Calculated properties

According to LDA, MnO3Cl (Cmc21) (at 4 GPa) has a calculated energy band gap of 1.39 eV.